Computed values

Compound & Symmetry & Case & Theory & Remark & Result \\
\hline
Cu & Fm-3m & Ru migration by the vacancy mechanism, on Cu's site, paired with a vacancy of Cu & PBEsol on r²SCAN geometries & not checked against measurements & migration barrier (in all three dimensions) 1.29 eV; top of the highest hop in which the guest moves (above the lowest guest-vacancy pair) 1.29 eV; solute-vacancy binding energy (positive if they attract) 0.00 eV \\
alpha-Al$_{2}$O$_{3}$ & - & migration of the C$_\text{O}$–Vac$_\text{O}$ pair, path: the lowest for long-range travel, charge 0 & PBEsol & not checked against measurements & migration barrier 2.81 eV \\